At the r2SCAN level, MnSn4 (I4/mmm, tetragonal) shows a log moment slope with log volume of 0.69 and a hydrostatic bulk modulus of 51.7 GPa.

According to r²SCAN+U, CrGe2O8Pa (I-4m2, tetragonal) has a log moment slope with log volume of 0.27 and a hydrostatic bulk modulus of 185 GPa.

According to r2SCAN, CaPt2O4 (P42/mmc) has a log moment slope with log volume of 1.20 and a hydrostatic bulk modulus of 83.2 GPa.

According to r2SCAN, Ba2Eu3Si7 (P-62m, hexagonal) has a log moment slope with log volume of 0.04 and a hydrostatic bulk modulus of 53.7 GPa.